Computed values

| Compound | Symmetry | Theory | Result |
|---|---|---|---|
| hexagonal LaMnNi3Al | P-6m2, No. 187 | r2SCAN | electric field gradient (EFG) V_zz at lanthanum nuclei 5.24 ×10²¹ V/m²; asymmetry parameter η of the La EFG tensor 0.00; La quadrupolar coupling constant C_Q (absolute value) 26.1 MHz; highest La NQR frequency 5.60 MHz; electric field gradient (EFG) V_zz at manganese nuclei -5.08 ×10²¹ V/m²; asymmetry parameter η of the Mn EFG tensor 0.00 |
| TaCuSi | Imma | r2SCAN | electric field gradient (EFG) V_zz at tantalum nuclei 7.31 ×10²¹ V/m²; asymmetry parameter η of the Ta EFG tensor 0.36; Ta quadrupolar coupling constant C_Q (absolute value) 560 MHz; highest Ta NQR frequency 118 MHz; electric field gradient (EFG) V_zz at copper nuclei -5.55 ×10²¹ V/m²; asymmetry parameter η of the Cu EFG tensor 0.36 |
| trigonal BaCeZn2Si2 | P-3m1, No. 164 | r2SCAN | electric field gradient (EFG) V_zz at barium nuclei -8.41 ×10²¹ V/m²; asymmetry parameter η of the Ba EFG tensor 0.02; Ba quadrupolar coupling constant C_Q (absolute value) 48.0 MHz; highest Ba NQR frequency 24.0 MHz; electric field gradient (EFG) V_zz at zinc nuclei 6.72 ×10²¹ V/m²; asymmetry parameter η of the Zn EFG tensor 0.00 |
| monoclinic GeAsSe | C2/m, No. 12 | r2SCAN+rVV10 | electric field gradient (EFG) V_zz at germanium nuclei 4.29 ×10²¹ V/m²; asymmetry parameter η of the Ge EFG tensor 0.70; Ge quadrupolar coupling constant C_Q (absolute value) 20.3 MHz; highest Ge NQR frequency 3.25 MHz; electric field gradient (EFG) V_zz at arsenic nuclei -11.7 ×10²¹ V/m²; asymmetry parameter η of the As EFG tensor 0.46 |
| tetragonal Hf2WSi2 | P4/mbm, No. 127 | r2SCAN | electric field gradient (EFG) V_zz at silicon nuclei 1.93 ×10²¹ V/m²; asymmetry parameter η of the Si EFG tensor 0.26 |
| rhombohedral BiScF6 | R-3, No. 148 | r2SCAN | electric field gradient (EFG) V_zz at bismuth nuclei -1.71 ×10²¹ V/m²; asymmetry parameter η of the Bi EFG tensor 0.00; Bi quadrupolar coupling constant C_Q (absolute value) 17.5 MHz; highest Bi NQR frequency 2.91 MHz; electric field gradient (EFG) V_zz at scandium nuclei -0.29 ×10²¹ V/m²; asymmetry parameter η of the Sc EFG tensor 0.00 |
| orthorhombic Cu3Ag | Pmmm, No. 47 | r2SCAN | electric field gradient (EFG) V_zz at silver nuclei 1.57 ×10²¹ V/m²; asymmetry parameter η of the Ag EFG tensor 0.52 |
| cubic ScIrZn4 | F-43m, No. 216 | r2SCAN | electric field gradient (EFG) V_zz at scandium nuclei 0.00 ×10²¹ V/m²; electric field gradient (EFG) V_zz at iridium nuclei 0.00 ×10²¹ V/m²; electric field gradient (EFG) V_zz at zinc nuclei -1.91 ×10²¹ V/m²; asymmetry parameter η of the Zn EFG tensor 0.00; Zn quadrupolar coupling constant C_Q (absolute value) 5.63 MHz; highest Zn NQR frequency 1.69 MHz |
| orthorhombic Y3RhPt2InGe2 | Amm2, No. 38 | r2SCAN | electric field gradient (EFG) V_zz at germanium nuclei 2.28 ×10²¹ V/m²; asymmetry parameter η of the Ge EFG tensor 0.95; Ge quadrupolar coupling constant C_Q (absolute value) 10.8 MHz; highest Ge NQR frequency 1.66 MHz |
| cubic Ba2CoMoO6 | Fm-3m, No. 225 | r2SCAN+U | electric field gradient (EFG) V_zz at oxygen nuclei 2.97 ×10²¹ V/m²; asymmetry parameter η of the O EFG tensor 0.09; O quadrupolar coupling constant C_Q (absolute value) 1.84 MHz; highest O NQR frequency 0.550 MHz |
| hexagonal ZrPd3Au3 | P63/m, No. 176 | r2SCAN | electric field gradient (EFG) V_zz at zirconium nuclei 0.72 ×10²¹ V/m²; asymmetry parameter η of the Zr EFG tensor 0.00; Zr quadrupolar coupling constant C_Q (absolute value) 3.08 MHz; highest Zr NQR frequency 0.923 MHz; electric field gradient (EFG) V_zz at palladium nuclei 5.61 ×10²¹ V/m²; asymmetry parameter η of the Pd EFG tensor 0.32 |
| tetragonal ZrMn3Pt12 | P4/mmm, No. 123 | r2SCAN | electric field gradient (EFG) V_zz at zirconium nuclei -0.66 ×10²¹ V/m²; asymmetry parameter η of the Zr EFG tensor 0.00; Zr quadrupolar coupling constant C_Q (absolute value) 2.82 MHz; highest Zr NQR frequency 0.845 MHz |
| LaAg2Al | P63/mmc | r2SCAN | electric field gradient (EFG) V_zz at lanthanum nuclei -2.44 ×10²¹ V/m²; asymmetry parameter η of the La EFG tensor 0.00; La quadrupolar coupling constant C_Q (absolute value) 12.2 MHz; highest La NQR frequency 2.61 MHz; electric field gradient (EFG) V_zz at silver nuclei 9.00 ×10²¹ V/m²; asymmetry parameter η of the Ag EFG tensor 0.00 |
| monoclinic LiAlP2Se6 | C2, No. 5 | r2SCAN+rVV10 | electric field gradient (EFG) V_zz at lithium nuclei -0.022 ×10²¹ V/m²; asymmetry parameter η of the Li EFG tensor 0.22; Li quadrupolar coupling constant C_Q (absolute value) 0.021 MHz; highest Li NQR frequency 0.011 MHz; electric field gradient (EFG) V_zz at aluminum nuclei -0.40 ×10²¹ V/m²; asymmetry parameter η of the Al EFG tensor 0.25 |
| hexagonal Mg3Zn4 | P63/m, No. 176 | r2SCAN | electric field gradient (EFG) V_zz at magnesium nuclei 0.53 ×10²¹ V/m²; asymmetry parameter η of the Mg EFG tensor 0.62; Mg quadrupolar coupling constant C_Q (absolute value) 2.57 MHz; highest Mg NQR frequency 0.725 MHz |
| tetragonal ScW4Mo5 | P4/mmm, No. 123 | r2SCAN | electric field gradient (EFG) V_zz at scandium nuclei -0.02 ×10²¹ V/m² |